First-principles data

| compound | symmetry | method | remark | magnetization M [μ_B/atom] |
|---|---|---|---|---|
| Cd3Zn2TeSe4 | C2 | r²SCAN | - | 0.0 |
| RbPd3O6 | C2/m | r²SCAN | - | 0.0 |
| Ni2InSbO6 | R3, No. 146 | r2SCAN+rVV10 | - | 0.0 |
| RbCdBi | P4/nmm, No. 129 | r2SCAN+rVV10 | - | 0.0 |
| Sr2YBiO6 | Pn-3, No. 201 | r2SCANh | - | 0.0 |
| LaLu7Bi8O32 | I4, No. 79 | B3LYP | - | 0.0 |
| scheelite-type CaMoO4 | - | r2SCANh | - | 0.0 |
| brownmillerite Sr2ScGaO5 | - | r²SCAN | - | 0.0 |
| Sc5As4S | Immm, No. 71 | r²SCAN | - | 0.0 |
| SrAu2O4 | I4_1/a, No. 88 | r²SCAN | - | 0.0 |
| Zr2Cu2Ga3 | Cmcm | r2SCAN+rVV10 | - | 0.0 |
| MgNiIr | Imma | r2SCAN+rVV10 | - | 0.0 |
| LiTiSi2O6 pyroxene | - | r²SCAN | the magnetic order is undecided | 0.1 |
| K2Ti3O7 | P2_1/m, No. 11 | r²SCAN | - | 0.0 |
| bilayer Ruddlesden-Popper Sr3Mo2O7 | - | r²SCAN | - | 0.0 |
| LaSc11Al12N24 | Pm, No. 6 | HSE | - | 0.0 |
| Ag3BiSe4 | P2_1/c, No. 14 | r2SCANh | - | 0.0 |
| YCu4Si3 | P4/mmm | r²SCAN | - | 0.0 |
| Cs3NaAu3 | C2/m, No. 12 | r²SCAN | - | 0.0 |
| La15BiGa16O48 | R32 | HSE | - | 0.0 |
| PbGe7 | P-43m | r²SCAN | - | 0.0 |
| SnGe2Si | I-42d, No. 122 | r²SCAN | - | 0.0 |
| Pd4Au5 | I4/mmm | r²SCAN | - | 0.0 |
| Bi3InSe6 | R3m, No. 160 | HSE06+D3 | - | 0.0 |
| HfSe2S | P2_1/m, No. 11 | r2SCAN+D4 | - | 0.0 |
| Ca2Hf3O8 | C2/m | HSE | - | 0.0 |
| Cs4SeBr2 | I4_1/amd, No. 141 | r2SCAN+rVV10 | - | 0.0 |
| Rb2Mg2S3 | C2/m, No. 12 | r²SCAN | - | 0.0 |
| Y2GaSi | P2_1/m, No. 11 | r2SCAN+rVV10 | the magnetic order is undecided | 0.0 |
| Ac2HgS4 | I-42d, No. 122 | r²SCAN | - | 0.0 |
| τ-MnAl | P4/mmm | r²SCAN | - | 0.0 |
| Al2TeSe2 | I41md | r²SCAN | - | 0.0 |